GGA-PBEsol gives B7Bi3As2Sb2 [No. 160] a volume of 18 A^3/atom.

r²SCAN predicts that PbSnCdSe3 [No. 44] (remark: doubtful: the gap is so narrow that the bands may be crossed or inverted) has a calculated lowest direct band-gap energy E_dir of 0.981 eV.

vdW-DF-C09 gives MgO2 [Pa-3] (remark: doubtful) a directionally averaged hole effective mass (harmonic mean) of 3.464 mₑ.

GGA-PBEsol gives Cr4Mn3Ru [No. 47] a near-Fermi-level density of states (DOS, window half-width ≈ 0.2 eV) of 1.590 states/eV per atom.